Simulation summary

| crystal | case | functional | remark | dopant solution energy per In atom, bixbyite In2O3 consumed and monoclinic ZrO2 released [eV per In] | vacuum-level offset of the doped film minus that of the undoped film (dopant-side face relative to the opposite face) [eV] |
|---|---|---|---|---|---|
| free-standing (101) slab of tetragonal (P42/nmc) ZrO2 with 6 cation layers | 3.6 × 3.6 × 5.2 Å cell setting, bare surfaces, 2 Zr replaced by In in the 2nd cation layer and 1 O removed from the slab per 45 Å² cell | LDA on r2SCAN+rVV10 geometries | not checked against measurements | 0.363 | -0.83 |